DFT results

B at the Σ11 (113)[1-10] symmetric tilt grain boundary in fcc Cu (interstitial, 4.72 solute atoms per nm²) was studied in LAK + Landauer transport (remark: the same calculation in r2SCAN missed its lab check on pure metals' clean boundaries; may not be converged), where its specific resistance added to the clean boundary's equals 0.32 fΩ m², its specific resistance equals 0.387 fΩ m², its mean electron reflection probability equals 30.4 % and its Landauer conductance per area equals 0.7867 ×10¹⁵ S/m².

B solute at the Ir Σ5(210)[001] STGB (fcc) (interstitial, 3.03 solute atoms per nm²) was studied in LAK + Landauer transport (remark: the same calculation in r2SCAN missed its lab check on pure metals' clean boundaries; may not be converged), where its specific resistance added to the clean boundary's equals 0.010 fΩ m², its specific resistance equals 0.495 fΩ m², its mean electron reflection probability equals 50.0 % and its Landauer conductance per area equals 1.010 ×10¹⁵ S/m².